r2SCAN+SOC predicts that Mo substituting for Bi in La4GeBiTe2 (space group P2/m) (1 in 4) (remark: doubtful: it includes the strain energy of another functional's geometry) has a substitution energy of 4.7 eV. AM05 predicts that Ti-site Pt in β-Ti₃Au (on 1 of 24 sublattice sites) (remark: doubtful: it includes the strain energy of another functional's geometry) has a substitution energy of -1.0 eV. PBEsol predicts that Mn-site Fe in Mn₂Cr₃GaS₈ (space group R3̄m) (on 1 of 4 sublattice sites) has a substitution energy of 0.6 eV. r²SCAN gives Zr-site Nb (next to 4 Hf, 4 Zn and 4 Zr) in HfZr₄Zn₃ (space group P4/mmm) (on 1 of 16 sublattice sites) a substitution energy of 0.6 eV. WC gives In substituting for Zr in ZrSiC2 (space group P3m1) (1 in 9) (remark: doubtful: it includes the strain energy of another functional's geometry) a substitution energy of 2.9 eV. vdW-DF2 predicts that In substituting for Mg (next to 4 Mg and 4 Zr) in Mg2ZrRh (space group F-43m) (1 in 16) (remark: doubtful: it includes the strain energy of another functional's geometry) has a substitution energy of 0.1 eV. MACE-MPA-0 (machine-learned potential) predicts that Zn-site Li in Sc₂Rh₄ZnSn (space group R3̄m) (on 1 of 4 sublattice sites) has a substitution energy of 0.6 eV. r2SCAN+D3(BJ)-ATM gives Zr substituting for La in Ba3Mg4La (space group P4/mmm) (1 in 4) a substitution energy of 0.8 eV.